| crystal | space group | system | method | remark | result |
|---|---|---|---|---|---|
| MgY₂Rh | P4/mmm, tetragonal | - | optB88-vdW | doubtful | mean carrier speed at the Fermi energy 3.551 10⁵ m/s |
| WRu₂Cu | P4/mmm, tetragonal | - | r²SCAN | - | mean atomic volume 13.8 A^3/atom |
| Ba₃Ti₂S₇ | I4/mmm, tetragonal | under 1 GPa pressure | r²SCAN | - | lowest optical-branch frequency at the BZ center (negative for an imaginary mode) -98.46 cm^-1 |
| MnO | Cmc21 | -3% biaxial strain in the (001) plane, other dimensions held | r²SCAN+rVV10 | - | net spin moment 0.00 μB/atom |